First-principles data

transition-state theory on HSE06-D3(BJ)//r²SCAN+rVV10 (no better than guessing on published processes) predicts that the initial uptake of methylsilane with no inhibitor on bare Si(100), with buckled dimers (p(2×2)) versus amorphous Si3N4 with 4.3 NH2 and 4.3 NH per nm² (precursor at 10 Pa) (remark: r2SCAN+rVV10 missed its lab check on sticking probabilities; first steps on ideal surfaces, not a film's selectivity; one patch of a glass that a learned potential made; the slab has a lower form; this approach missed its lab check on selectivity; uptake on bare Si may be too low) has a rate of uptake on bare silicon normalised to that on Si3N4 (log10 of the ratio, 400 °C) of 10.8 and a rate of uptake on bare silicon normalised to that on Si3N4 (log10 of the ratio, 500 °C) of 9.5.